| formula | symmetry | system | functional | remark | result |
|---|---|---|---|---|---|
| CrSbSe | P2₁3 | neutral missing antimony atom, 24-atom simulation cell | r2SCAN meta-GGA | - | total magnetic moment per cell 25 μ_B; largest local magnetic moment (spin contribution) 3.415 μ_B |
| TaNbO₅ | Cc | neutral missing oxygen atom (site 5 of 5), 28-atom simulation cell | WC | - | total magnetic moment per cell 0.001 μ_B; largest local magnetic moment (spin contribution) 0.551 μ_B |
| BaBiO₃ | R3 | lead dopant on a bismuth site (site 2 of 2), 1-in-8 replacement | r2SCAN meta-GGA | - | total magnetic moment per cell 1 μ_B; largest local magnetic moment (spin contribution) 0.079 μ_B |
| mcbirneyite (Cu₃V₂O₈) | - | boron dopant on a copper site (5-fold site), 1-in-6 replacement | PBEsol+U | - | total magnetic moment per cell 3.999 μ_B; largest local magnetic moment (spin contribution) 0.703 μ_B |
| CdZn₂SSe₂ | I4̄m2 | bismuth dopant on a selenium site, 1-in-10 replacement | r2SCAN meta-GGA | - | total magnetic moment per cell 1 μ_B; largest local magnetic moment (spin contribution) 0.236 μ_B |
| Na3InCl6 | R3 | Hg substituting for Na (site 3 of 3), 1 in 9 | PBEsol+D3(BJ) | doubtful: the moment doesn't fit the electron count, so bands are partly filled on this k-mesh | total magnetic moment per cell 0.778 μ_B; largest local magnetic moment (spin contribution) 0.383 μ_B |
| coesite (SiO₂) | C2/c | iridium dopant on a silicon site (site 2 of 2), 1-in-8 replacement | DFT (PBEsol) | - | total magnetic moment per cell 1 μ_B; largest local magnetic moment (spin contribution) 0.440 μ_B |
| Mn₃Sn₂S₂ | R3̄m | neutral missing tin atom (6-fold site), 28-atom simulation cell | TM | - | total magnetic moment per cell 24 μ_B; largest local magnetic moment (spin contribution) 2.173 μ_B |
| alpha-SnS | Pnma | Nb substituting for Sn, 1 in 16 | DFT (PBEsol) | doubtful: the moment doesn't fit the electron count, so bands are partly filled on this k-mesh | total magnetic moment per cell 1.727 μ_B; largest local magnetic moment (spin contribution) 0.982 μ_B |
| Ag₃TaSe₂Te₂ | Cmm2 | neutral missing tantalum atom, 32-atom simulation cell | DFT (PBEsol) | doubtful: the moment doesn't fit the electron count, so bands are partly filled on this k-mesh | total magnetic moment per cell 1.433 μ_B; largest local magnetic moment (spin contribution) 0.217 μ_B |
| In3AlN4 | Pm | Hg substituting for Al (site 1 of 2), 1 in 4 | r2SCAN+rVV10 | - | total magnetic moment per cell 0.987 μ_B; largest local magnetic moment (spin contribution) 0.357 μ_B |
| NiPtBi2O8 | P2/m | Sb substituting for Bi, 1 in 4 | HSEsol | - | total magnetic moment per cell 4 μ_B; largest local magnetic moment (spin contribution) 1.720 μ_B |
| AgGaSe2O8 | C2/m | neutral Ga vacancy, 48-atom cell | DFT (PBEsol) | - | total magnetic moment per cell 3 μ_B; largest local magnetic moment (spin contribution) 0.391 μ_B |
| TiSn3S8 | P3m1 | Sb substituting for S (site 7 of 8), 1 in 24 | r2SCAN+rVV10 | doubtful: the moment doesn't fit the electron count, so bands are partly filled on this k-mesh | total magnetic moment per cell 0.750 μ_B; largest local magnetic moment (spin contribution) 0.213 μ_B |
| CuBC₄N₄ | P4̄3m | nickel dopant on a carbon site, 1-in-16 replacement | DFT (PBEsol) | doubtful: the cell isn't fully relaxed | total magnetic moment per cell 2 μ_B; largest local magnetic moment (spin contribution) 0.728 μ_B |
| stannite Cu2HgGeS4 | I-42m | Pd substituting for Cu, 1 in 8 | r2SCAN+rVV10 | doubtful | total magnetic moment per cell 0.407 μ_B; largest local magnetic moment (spin contribution) 0.173 μ_B |
| HfCrRuAl | F-43m | Ti substituting for Cr, 1 in 8 | GAM | - | total magnetic moment per cell 22 μ_B; largest local magnetic moment (spin contribution) 3.089 μ_B |
| In₅GaSe₆ | P3m1 | lead dopant on an indium site (site 2 of 5), 1-in-20 replacement | rVV10 | doubtful: the moment doesn't fit the electron count, so bands are partly filled on this k-mesh | total magnetic moment per cell 0.561 μ_B; largest local magnetic moment (spin contribution) 0.074 μ_B |
| LiMgFeO3 | C2 | Sn substituting for Fe, 1 in 8 | r2SCAN meta-GGA | - | total magnetic moment per cell 4 μ_B; largest local magnetic moment (spin contribution) 4.007 μ_B |
| Zr₆MnS₂ | P31m | neutral manganese-on-sulfur antisite, 27-atom simulation cell | DFT (PBEsol) | doubtful | total magnetic moment per cell 1.39 μ_B |
| MnPt3O8 | - | Sb substituting for Pt in a sheet, 1 in 9 | r2SCAN meta-GGA | - | total magnetic moment per cell 10 μ_B; largest local magnetic moment (spin contribution) 3.188 μ_B |
| Sr₃As₂ | C2/m | tin dopant on an arsenic site, 1-in-14 replacement | TASK | - | total magnetic moment per cell 1 μ_B; largest local magnetic moment (spin contribution) 0.276 μ_B |
| Mg₂CoWO₆ | R3 | silver dopant on a magnesium site (site 1 of 2), 1-in-8 replacement | MS-PBEl | - | total magnetic moment per cell 13 μ_B; largest local magnetic moment (spin contribution) 2.822 μ_B |
| K2PdF6 | P-3m1 | Ag substituting for Pd, 1 in 6 | r2SCAN+rVV10 | - | total magnetic moment per cell 1 μ_B; largest local magnetic moment (spin contribution) 0.466 μ_B |